| Compound | Space group | Case | Method | Remark | Result |
|---|---|---|---|---|---|
| CoCp2 adsorbed on bare W(110) | - | adsorbed without dissociation, 0.88/nm² | r2SCAN+rVV10 | partly dissociated, with a bond stretched by over 18% | length of the shortest adsorbate-to-surface Co-W bond 2.56 angstrom; length of the shortest adsorbate-to-surface C-W bond 2.18 angstrom; length of the shortest adsorbate-to-surface H-W bond 1.98 angstrom; largest-magnitude change in Co-C bond length on adsorption (signed) 1.464 angstrom; largest Δr(C–C) upon adsorption 0.130 angstrom; largest-magnitude change in C-H bond length on adsorption (signed) 0.112 angstrom |
| 4H-SiC | P63mc | Ag on Si's site, on the hexagonal site of Si, net spin 1 μB at charge -2 and 0 μB at charge -3, in a metastable form at charge -3 | DFT-r2SCAN | such energies were too low in their lab check | vertical PL energy, conduction band electron captured by the defect at q = -2 0.14 eV; vertical photoionization energy for electron emission from charge state -3 0.61 eV; vertical emission energy for radiative hole capture at charge state -3 1.99 eV; vertical photoionization energy for hole emission from charge state -2 2.47 eV |